Calculated properties

We ran MACE-MPA-0 (machine-learned potential) on MgY2CrB (P4/mmm, no. 123) and found that its volume is 21.5 Å^3/atom. When In_Ge in CoTl2GeO6 (R3, no. 146) (1 in 4) is calculated with PBEsol, the DOS within ~0.4 eV of EF is 0.379 states/eV per atom, the spin polarization around the Fermi energy is -69.24 %, the total spin magnetic moment of the cell is 13.19 μB and the largest atomic spin magnetic moment is 2.613 μB. We ran vdW-DF-cx on the (101) surface of LaRu2P2 (I4/mmm) (3.8 Å film) and found that its DOS within ~0.2 eV of EF is 1.013 states/eV per atom. We ran r2SCAN on neutral v_Y (next to 5 Au and 2 Pt) in Y4PtAu3 (Pmm2, no. 25) (32-atom cell) and found that its average outward displacement of the defect's nearest neighbors is 0.037 Å and its largest displacement of a host atom is 0.140 Å. When ordered TiRhAs0.5P0.5 (P-4m2, no. 115) is calculated with LDA, the volume is 15.6 Å^3/atom. When ordered Ba0.25Sr0.25Ca0.5Zr0.5Ti0.5O3 (R3m, no. 160) is calculated with r2SCAN, the electron effective mass m* is 1.04 mₑ. When Te_I (site 1 of 4) in Rb2FeI4 (P2_1, no. 4) (1 in 16) is calculated with r2SCAN+rVV10, the total spin magnetic moment of the cell is 17 μB and the largest atomic spin magnetic moment is 3.671 μB. When Hf3Nb2C3N2 (I4/mmm) is calculated with PBEsol, the C33 is 591.7 GPa, the C44 is 157.5 GPa, the Voigt-Reuss-Hill Poisson ratio ν_VRH is 0.222, the isotropic aggregate VP is 6.901 km s⁻¹, the S-wave velocity of the polycrystalline material is 4.124 km s⁻¹ and the Debye temperature ΘD from the average sound velocity is 603.1 K.